Calculated properties

Task: estimate the DFT (r2SCAN) result for FH2O2Rb [P-421m].
Answer: √⟨u²⟩ per Cartesian component for Rb at 0 K 0.056 Å, √⟨u²⟩ per Cartesian component for O at 0 K 0.083 Å, √⟨u²⟩ per Cartesian component for H at 0 K 0.128 Å and √⟨u²⟩ per Cartesian component for F at 0 K 0.080 Å

Q: What does r2SCAN+rVV10 give for KNaSe [Pnma]?
A: The √⟨u²⟩ per Cartesian component for K at 0 K is 0.065 Å, the √⟨u²⟩ per Cartesian component for Na at 0 K is 0.071 Å and the √⟨u²⟩ per Cartesian component for Se at 0 K is 0.049 Å.

Task: estimate the DFT (r2SCAN) result for Al4O7Sn [Pmn21].
Answer: √⟨u²⟩ per Cartesian component for Al at 0 K 0.045 Å, √⟨u²⟩ per Cartesian component for Sn at 0 K 0.038 Å and √⟨u²⟩ per Cartesian component for O at 0 K 0.058 Å

Task: estimate the r2SCAN+rVV10 result for In2S4Te [I4/m].
Answer: √⟨u²⟩ per Cartesian component for In at 0 K 0.045 Å, √⟨u²⟩ per Cartesian component for Te at 0 K 0.042 Å and √⟨u²⟩ per Cartesian component for S at 0 K 0.055 Å

Task: estimate the DFT (r2SCAN) result for LiCuO [I4/mmm].
Answer: √⟨u²⟩ per Cartesian component for Li at 0 K 0.082 Å, √⟨u²⟩ per Cartesian component for Cu at 0 K 0.047 Å and √⟨u²⟩ per Cartesian component for O at 0 K 0.055 Å

Task: estimate the DFT (r2SCAN) result for N4TiZr3 [R-3m].
Answer: √⟨u²⟩ per Cartesian component for Zr at 0 K 0.032 Å, √⟨u²⟩ per Cartesian component for Ti at 0 K 0.042 Å and √⟨u²⟩ per Cartesian component for N at 0 K 0.051 Å

Task: estimate the DFT (r2SCAN) result for Ca5P6Sn2 [Pbam].
Answer: √⟨u²⟩ per Cartesian component for Ca at 0 K 0.054 Å, √⟨u²⟩ per Cartesian component for Sn at 0 K 0.038 Å and √⟨u²⟩ per Cartesian component for P at 0 K 0.053 Å

Task: estimate the DFT (r2SCAN) result for B4O14Sr5Te [P4/mnc].
Answer: √⟨u²⟩ per Cartesian component for Sr at 0 K 0.046 Å, √⟨u²⟩ per Cartesian component for B at 0 K 0.053 Å, √⟨u²⟩ per Cartesian component for Te at 0 K 0.032 Å and √⟨u²⟩ per Cartesian component for O at 0 K 0.062 Å

Task: estimate the r2SCAN+U result for LaNiO4Sr [Cmcm].
Answer: √⟨u²⟩ per Cartesian component for Sr at 0 K 0.037 Å, √⟨u²⟩ per Cartesian component for La at 0 K 0.033 Å, √⟨u²⟩ per Cartesian component for Ni at 0 K 0.034 Å and √⟨u²⟩ per Cartesian component for O at 0 K 0.062 Å

Task: estimate the r2SCAN+rVV10 result for La4SbSeTe2 [P2/m].
Answer: √⟨u²⟩ per Cartesian component for La at 0 K 0.038 Å, √⟨u²⟩ per Cartesian component for Sb at 0 K 0.037 Å, √⟨u²⟩ per Cartesian component for Te at 0 K 0.038 Å and √⟨u²⟩ per Cartesian component for Se at 0 K 0.043 Å

Q: What does r2SCAN+rVV10 give for NaSn(C2O4)F·H2O [P-1]?
A: The √⟨u²⟩ per Cartesian component for Na at 0 K is 0.070 Å, the √⟨u²⟩ per Cartesian component for Sn at 0 K is 0.044 Å, the √⟨u²⟩ per Cartesian component for H at 0 K is 0.144 Å, the √⟨u²⟩ per Cartesian component for C at 0 K is 0.059 Å, the √⟨u²⟩ per Cartesian component for O at 0 K is 0.072 Å and the √⟨u²⟩ per Cartesian component for F at 0 K is 0.068 Å.

Task: estimate the r2SCAN+U result for In2MoO8Sb [Cmmm].
Answer: √⟨u²⟩ per Cartesian component for In at 0 K 0.032 Å, √⟨u²⟩ per Cartesian component for Mo at 0 K 0.031 Å, √⟨u²⟩ per Cartesian component for Sb at 0 K 0.029 Å and √⟨u²⟩ per Cartesian component for O at 0 K 0.054 Å

Task: estimate the DFT (r2SCAN) result for marcasite-type ruthenium diarsenide.
Answer: √⟨u²⟩ per Cartesian component for Ru at 0 K 0.030 Å and √⟨u²⟩ per Cartesian component for As at 0 K 0.035 Å

Task: estimate the r2SCAN+U result for Ba3Fe2NbO9 [P-3m1].
Answer: √⟨u²⟩ per Cartesian component for Ba at 0 K 0.034 Å, √⟨u²⟩ per Cartesian component for Fe at 0 K 0.039 Å, √⟨u²⟩ per Cartesian component for Nb at 0 K 0.030 Å and √⟨u²⟩ per Cartesian component for O at 0 K 0.059 Å

Q: What does r2SCAN+U give for BaTm2NiO5 [Immm]?
A: The √⟨u²⟩ per Cartesian component for Ba at 0 K is 0.037 Å, the √⟨u²⟩ per Cartesian component for Tm at 0 K is 0.029 Å, the √⟨u²⟩ per Cartesian component for Ni at 0 K is 0.040 Å and the √⟨u²⟩ per Cartesian component for O at 0 K is 0.058 Å.

Q: What does DFT (r2SCAN) give for NaHoP2O7 [P21/c]?
A: The √⟨u²⟩ per Cartesian component for Na at 0 K is 0.070 Å, the √⟨u²⟩ per Cartesian component for Ho at 0 K is 0.033 Å, the √⟨u²⟩ per Cartesian component for P at 0 K is 0.041 Å and the √⟨u²⟩ per Cartesian component for O at 0 K is 0.062 Å.

Task: estimate the r2SCAN+rVV10 result for iron(III) hypophosphite (Fe(H2PO2)3) [R-3].
Answer: √⟨u²⟩ per Cartesian component for Fe at 0 K 0.045 Å, √⟨u²⟩ per Cartesian component for H at 0 K 0.137 Å, √⟨u²⟩ per Cartesian component for P at 0 K 0.051 Å and √⟨u²⟩ per Cartesian component for O at 0 K 0.067 Å

Task: estimate the DFT (r2SCAN) result for 2H-LiNbS2 [P63/mmc].
Answer: √⟨u²⟩ per Cartesian component for Li at 0 K 0.094 Å, √⟨u²⟩ per Cartesian component for Nb at 0 K 0.032 Å and √⟨u²⟩ per Cartesian component for S at 0 K 0.045 Å

Q: What does DFT (r2SCAN) give for NiSb3Zr5 [P63/mcm]?
A: The √⟨u²⟩ per Cartesian component for Zr at 0 K is 0.036 Å, the √⟨u²⟩ per Cartesian component for Ni at 0 K is 0.046 Å and the √⟨u²⟩ per Cartesian component for Sb at 0 K is 0.034 Å.

Q: What does DFT (r2SCAN) give for gallium(III) nitride (GaN) [P42/mnm]?
A: The √⟨u²⟩ per Cartesian component for Ga at 0 K is 0.035 Å and the √⟨u²⟩ per Cartesian component for N at 0 K is 0.049 Å.

Q: What does DFT (r2SCAN) give for B8La9Na3O27 [P-62m]?
A: The √⟨u²⟩ per Cartesian component for Na at 0 K is 0.070 Å, the √⟨u²⟩ per Cartesian component for La at 0 K is 0.032 Å, the √⟨u²⟩ per Cartesian component for B at 0 K is 0.053 Å and the √⟨u²⟩ per Cartesian component for O at 0 K is 0.060 Å.

Task: estimate the r2SCAN+U result for Ni2O5Sr3 [Immm].
Answer: √⟨u²⟩ per Cartesian component for Sr at 0 K 0.037 Å, √⟨u²⟩ per Cartesian component for Ni at 0 K 0.037 Å and √⟨u²⟩ per Cartesian component for O at 0 K 0.058 Å

Q: What does DFT (r2SCAN) give for ruthenium monophosphide (RuP) [Pnma]?
A: The √⟨u²⟩ per Cartesian component for Ru at 0 K is 0.036 Å and the √⟨u²⟩ per Cartesian component for P at 0 K is 0.044 Å.

Task: estimate the DFT (r2SCAN) result for CoNb3S6 [P6322].
Answer: √⟨u²⟩ per Cartesian component for Co at 0 K 0.044 Å, √⟨u²⟩ per Cartesian component for Nb at 0 K 0.033 Å and √⟨u²⟩ per Cartesian component for S at 0 K 0.045 Å